DFT (LDA) run on LaNiBN (P4/nmm), Zn atom occupying a Ni lattice site, 1-in-8 replacement finished: lattice constant a = 3.686 Å, c-axis length = 7.370 Å, average distance from the impurity site to the 4 nearest atoms = 2.170 Å, ΔV_atom/V_atom = 1.142 %
DFT-PBE run on Hf2Zr2N3 (R3m), C atom occupying a N lattice site (next to 3 Hf and 3 Zr), ε_biaxial = -0.8%, strain plane (0001) in the ordered-cell basis, doping level 1/12 finished: lattice constant a = 3.195 Å, c-axis length = 32.17 Å, average distance from the impurity site to the 6 nearest atoms = 2.292 Å, ΔV_atom/V_atom = 0.185 %
DFT-r2SCAN run on Ga7AsSb6 (Cm), Sn substituting for Sb (site 3 of 6), 1 in 18 finished: lattice constant a = 7.434 Å, unit-cell edge length b = 4.290 Å, c-axis length = 24.68 Å, average distance from the impurity site to the 4 nearest atoms = 2.612 Å, ΔV_atom/V_atom = -0.022 %
DFT-r2SCAN run on Ge7Si5 (C2), Ga atom occupying a Si lattice site (next to 2 Ge and 2 Si), dopant: Ga, 10% finished: lattice constant a = 12.47 Å, unit-cell edge length b = 5.575 Å, c-axis length = 7.897 Å, average distance from the impurity site to the 4 nearest atoms = 2.413 Å, ΔV_atom/V_atom = 0.642 %
DFT-PBE run on CdZnSeTe (R3m), As substituting for Se, 1 in 7 finished: lattice constant a = 4.367 Å, c-axis length = 21.51 Å, average distance from the impurity site to the 4 nearest atoms = 2.556 Å, ΔV_atom/V_atom = -0.101 %
DFT-r2SCAN run on Ge2CSi7 (P1), Al atom occupying a Ge lattice site (site 2 of 2), 1-in-8 replacement finished: lattice constant a = 3.680 Å, unit-cell edge length b = 5.283 Å, c-axis length = 9.929 Å, average distance from the impurity site to the 4 nearest atoms = 2.399 Å, ΔV_atom/V_atom = 0.281 %
DFT-r2SCAN run on CuAu-type In0.5Ga0.5As, Si atom occupying a Ga lattice site, 1-in-8 replacement finished: lattice constant a = 4.162 Å, c-axis length = 5.922 Å, average distance from the impurity site to the 4 nearest atoms = 2.423 Å, ΔV_atom/V_atom = 0.502 %
DFT-r2SCAN run on In2Ga4P3Sb3 (Pmm2), Sn atom occupying an In lattice site, 1-in-4 replacement finished: lattice constant a = 4.179 Å, unit-cell edge length b = 12.97 Å, c-axis length = 5.792 Å, average distance from the impurity site to the 4 nearest atoms = 2.754 Å, ΔV_atom/V_atom = 0.295 %
DFT-PBE run on Ti2NbTa2C5 (C2/m), B substituting for C (next to 1 Nb, 2 Ta and 3 Ti), 20% B finished: lattice constant a = 10.45 Å, unit-cell edge length b = 3.149 Å, c-axis length = 7.714 Å, average distance from the impurity site to the 6 nearest atoms = 2.248 Å, ΔV_atom/V_atom = 1.824 %
DFT-PBEsol run on BFN (P4/mmm), N atom occupying an O lattice site (next to 2 Nb), dopant: N, 8.33% finished: lattice constant a = 4.030 Å, c-axis length = 7.964 Å, average distance from the impurity site to the 2 nearest atoms = 1.958 Å, ΔV_atom/V_atom = -1.808 %
DFT-PBE run on In5P2As3 (R3m) finished: lattice constant a = 4.311 Å, c-axis length = 52.80 Å, D_calc = 5.046 g/cm^3, mean nearest-neighbor separation = 2.620 Å, min. internuclear distance = 2.586 Å
DFT-PBEsol run on Pt2GeSi (Pmn21) finished: lattice constant a = 3.627 Å, unit-cell edge length b = 5.708 Å, c-axis length = 6.002 Å, D_calc = 13.12 g/cm^3, mean nearest-neighbor separation = 2.459 Å, min. internuclear distance = 2.421 Å